Y4N2Te3 (space group Pnma)
functional: DFT-r2SCAN
formation energy: -1.80 eV/atom

MgSc3ZrN5 (space group Cm)
functional: DFT-HSE06
calculated energy band gap: 1.37 eV

ThOTe (space group P4/nmm)
functional: DFT-r2SCAN
shear elastic modulus: 29 GPa
Young's modulus (Y): 68 GPa

AuSbO4 (space group P2/m)
functional: r2SCAN+rVV10
net spin moment: 0.00 Bohr magnetons per atom

HfV2N3 (space group Immm)
functional: DFT-r2SCAN
volume per atom: 10.1 Å³/atom

Ag2Pt2O7 (space group Fd-3m)
functional: DFT-r2SCAN
net spin moment: 0.09 Bohr magnetons per atom

Rb4Sn2Te7 (space group C2)
functional: DFT-HSE06
calculated Eg (direct): 1.75 eV

Ba7Bi2Te4 (space group P1)
functional: r2SCAN+rVV10
net spin moment: 0.00 Bohr magnetons per atom

Ca2Mg(CN2)3 (space group R-3c)
functional: DFT-HSE06
calculated energy band gap: 4.96 eV

AcAl2 (space group P6/mmm)
functional: r2SCAN, from the Fermi surface
mean plasma frequency: 3.72 eV

Si(HPO4)2 (space group P1)
functional: r2SCAN+rVV10
formation energy: -2.23 eV/atom

CuScTi4O10 (space group C2/m)
functional: r2SCAN+U
density: 3.85 g/cm^3